crystal; case; theory; remark; Fermi level above the amorphous InGaZn4O7 VBM at which charge states +5 and +3 have equal formation energy [eV]
N on O's site near the interface of amorphous HfO2 on amorphous InGaZn4O7; 0.5 Å into the amorphous InGaZn4O7 from interface 1; r2SCAN; "one site in one model; the glass itself may hold the carrier; the defect moves or rebonds away from this site; its depth differs with its charge; the same calculation in HSE06 missed its lab check"; 0.51